Computed values

| Crystal | Space group | System | Functional | Remark | Result |
|---|---|---|---|---|---|
| clean GaAs(110) | - | neutral Ge atom on Ga's site, 1.35 nm² cell | rev-vdW-DF2//r2SCAN+rVV10 | r2SCAN+rVV10 missed its lab check | surface segregation energy referenced to layer 6, negative if favored -0.64 eV; total-energy difference E_2nd layer − E_6th layer -0.13 eV; segregation energy from the 6th to the 3rd atomic layer, negative if favorable -0.17 eV; energy of the atom in the fourth layer relative to the sixth layer 0.02 eV |
| HfZrO4 | Pc | Ga on Hf's site next to Sc on Hf's site, polar orthorhombic phase, Hf and Zr in alternate (001) planes, charge -1, spin 1/2, about C1 symmetry, nucleus: Ga with 6 O at 1.98 to 2.06 Å, part of the defect, 2.0 Å from the atom with the most spin | DD-PBE0 on HSE06 geometries | this charge is never the stable one | ⁶⁹Ga quadrupolar coupling constant C_Q 11.5 MHz; spin density integrated over the atom's Voronoi cell -0.009 electrons |
| surface reaction SiH2I2* → SiHI2* + H* on CsCl-type RuSi (110), Ru/Si-terminated, carrying 14.4 Si per nm² beforehand | - | 0.97 nm² surface supercell | harmonic transition-state theory on RPBE//rev-vdW-DF2 | the surface itself rearranges; the reactant is unbound in this method, so this means little | log₁₀ of the forward rate constant k_f (s⁻¹) at 200 °C 6.1; log₁₀ of the forward rate constant k_f (s⁻¹) at 300 °C 7.2; log₁₀ of the forward rate constant k_f (s⁻¹) at 400 °C 8.0 |
| niobium nitride NbN | P-6m2 | sodium at the niobium position (NaNb) | RPBE on r2SCAN geometries | not checked against measurements; a structure wasn't relaxed in its final electronic state | solution energy of Na relative to bulk Na and bulk Nb 3.58 eV |
| Ru-Al compound RuAl | Pm-3m | free-standing 0.43 nm thick (111) film, conduction along [10-1] at 300 K, 5 layers of atoms, each face ending in aluminum | PBEsol + non-self-consistent spin-orbit coupling on rescaled r2SCAN geometries | not checked against measurements; functionals differ widely on its moments | ratio of electrical conductivity to that of the bulk for a common constant relaxation time 0.295 |
| hydroxylated (101) face of α-cristobalite SiO2 with 4.9 OH nm⁻² present as single silanols | - | band of the bend of OH bonded to Hf and Si (one mode per cell) at the reacting site before the step O-HfCl3* + iPrOH → O-HfCl2(OiPr)* + HCl (earlier: HfCl4 binds at O-H and loses Cl as HCl), 1.6 nm² supercell | PBEsol | such values missed their lab check in r2SCAN+rVV10 | ω_harm 1143 cm⁻¹ |
| amorphous InGaZnO4 of low density (5.24 g/cm³) | - | In atom (neighbours O at 2.05, 2.14 and 2.16 Å; H at 1.91 Å; nearest metal Zn at 2.81 Å; 1.48 Å from the defect) at an O vacancy holding one H (charge 0; as H on metal; the missing O was bonded to 1 In, 1 Ga and 1 Zn; nearest metals In at 1.5 Å, Ga at 1.8 Å, Zn at 2.2 Å, Zn at 3.4 Å and Zn at 3.5 Å) | r²SCAN | not checked against measurements; a learned potential made the glass; this method's Ga and In couplings were 30 to 70% too small in two measured radicals; the isotropic part lacks core polarization; this form is never the stable one in HSE06 | a_iso(¹¹⁵In) 737 MHz; A_min(¹¹⁵In) (hyperfine principal value of smallest magnitude) 678 MHz; A_mid(¹¹⁵In) (hyperfine principal value of intermediate magnitude) 693 MHz; ¹¹⁵In hyperfine interaction along the principal axis of strongest coupling 841 MHz |
| amorphous Ga-Zn oxide (Ga:Zn = 5:1) | - | O atom (bonded to 3 Ga; 3.84 Å from the defect) at interstitial H (charge +1; as a hydroxyl; nearest metals Ga at 2.3 Å, Zn at 2.3 Å, Ga at 2.7 Å, Ga at 3.0 Å and Ga at 3.6 Å) | HSE06 on r2SCAN geometries | such values missed their lab check; a learned potential made the glass | oxygen-17 quadrupolar coupling C_Q 4.66 MHz |
| single Sb adatom at a close-packed step of Au(100) | - | - | transition-state theory on RPBE with r2SCAN+rVV10's prefactor | the same calculation in r2SCAN+rVV10 missed its lab check on barriers | step-edge diffusion hop rate per path along the lower side of the step at 25 °C 630000 s⁻¹; step-edge diffusion hop rate per path along the lower side of the step at 100 °C 1.3e+07 s⁻¹; step-edge diffusion hop rate per path along the lower side of the step at 250 °C 4.4e+08 s⁻¹; step-edge diffusion hop rate per path along the lower side of the step at 400 °C 3.1e+09 s⁻¹ |
| O vacancy with added Cl near the interface of nitrided SiO2 on the polar faces of 4H-SiC | - | d = 0.9 Å into nitrided a-SiO2, interface 1 (4H-SiC Si face, (0001)) | HISS | one site in one model; shallow levels aren't counted | equilibrium charge state for E_F = E_VBM of 4H-SiC 1 e; equilibrium charge state at E_F = E_C in 4H-SiC -1 e |
| ZrSiO4 | I41/amd | P on Si's site next to a vacancy of Si, charge 0, spin 1/2, about Cs symmetry, nucleus: Si with 4 O at 1.62 to 1.64 Å, 4.32 Å from the atom with the most spin, mean of 2 alike | PBEsol on HSE06 geometries | the isotropic part lacks core polarization | isotropic part of the ²⁹Si hyperfine tensor 0.68 MHz; ²⁹Si dipolar hyperfine coupling T (A∥ = a_iso + 2T) -0.13 MHz |
| Sn_2 on O-terminated TiN(111), O filling every site of the next N layer | - | no reaction with the surface | r2SCAN+rVV10 | this method missed its lab check; the heaped form may be barely stable, or a saddle; an idealized termination | E_upright/heaped − E_flat 1.33 eV |
| amorphous silicon oxycarbide with 9% C and no H (modelled as Si42C10O64) | - | reaction Si-C + HCl → Si-Cl + H-C of one molecule with one Si-C bond, at one 1.89 Å bond picked as typical, with the attacked Si bonded to 2 O and 2 C, and the leaving C to 4 Si at angles of 82°, 112° and 120° to the bond | transition-state theory on r2SCAN+rVV10 | not checked against measurements; the glass is a bond-switching model; no tunnelling or back reaction | lg A at 25 °C (prefactor A in s⁻¹, incl. ZPVE contribution) 13.0; decadic logarithm of the rate coefficient in s⁻¹ for a molecule in the site neighbouring the bond at 400 °C -11.8; reaction rate per bond at 400 °C in equilibrium with a gas reservoir at 1 bar (log10 of the value in s⁻¹) -15.4; lg A at 400 °C (prefactor A in s⁻¹, incl. ZPVE contribution) 12.3; decadic logarithm of the rate coefficient in s⁻¹ for a molecule in the site neighbouring the bond at 900 °C -1.7; reaction rate per bond at 900 °C in equilibrium with a gas reservoir at 1 bar (log10 of the value in s⁻¹) -6.3 |
| clean β-Ga2O3(010) slab | - | O atom (bonded to C, and to 2 Ga of the surface) of intact adsorbed HCOOH, coverage = 0.73/nm2 | HSE06 ΔSCF on r2SCAN+rVV10 geometries | not checked against measurements; the surface is metastable, as it has a lower form; at best metastable, as a reacted form is lower; a bond of the surface opens | E_B(O 1s) − E_B(O 1s, O bonded to C in HCOOH gas) -1.46 eV |
| Cl–H bond scission in adsorbed HCl on Ir(111) with a Cl precoverage of 7.8 × 10^14 cm⁻² | - | 1.03 nm² surface supercell | harmonic transition-state theory on optB88-vdW//rev-vdW-DF2 | the same calculation in rev-vdW-DF2 missed its lab check on clean surfaces' barriers; the search may have missed a lower arrangement of the layer | log₁₀ of the forward rate constant k_f (s⁻¹) at 200 °C 5.4; log₁₀ of the forward rate constant k_f (s⁻¹) at 300 °C 6.5; log₁₀ of the forward rate constant k_f (s⁻¹) at 400 °C 7.3; log10(k_rev/s⁻¹) at 300 °C, per site at unit coverages 7.8; common logarithm of the reaction probability per surface collision from the gas phase at 300 °C, layer blocking not included -5.8 |
| non-crystalline Ga-Zn oxide of metal composition Ga:Zn = 1:1 | - | Ga atom (neighbours O at 1.82, 1.82, 1.86 and 1.91 Å; nearest metal Ga at 2.99 Å; 4.97 Å from the defect) at an O vacancy holding one H (charge 0; as H on metal; the missing O was bonded to 1 Ga and 2 Zn; nearest metals Zn at 1.6 Å, Ga at 1.9 Å, Zn at 1.9 Å, Ga at 3.3 Å and Ga at 3.4 Å) | HSE06 on r2SCAN geometries | a learned potential made the glass; this form is never the stable one in HSE06 | s-projected atomic spin population (PAW sphere) 0.005 electrons; p-orbital spin population in the atom's PAW sphere 0.007 electrons; spin-up minus spin-down d occupation in the atom's PAW sphere 0.002 electrons |